Computed values

## loss of one O atom from adsorbed RuO₂ to the Ru(101̄5) surface, leaving RuO* and O*
rev-vdW-DF2 results
remark: this method missed its lab check
activation energy from the adsorbed reactant: 0.34 eV
Ea,app (from the gas-phase reactant): -6.22 eV

## loss of one Br atom from adsorbed MoOBr₃ to the Mo(110) surface, leaving MoOBr₂* and Br*
optB88-vdW//rev-vdW-DF2 results
remark: the same calculation in rev-vdW-DF2 missed its lab check; further bonds break past the saddle
activation energy from the adsorbed reactant: 0.07 eV